DFT results

Within r²SCAN, EuHf2N3 in P-3m1 is found to have a magnetic moment of 1.15 μB per atom.
Within r²SCAN, Cs2PaMo3O12 in R-3m is found to have a magnetic moment of 0.06 μB per atom.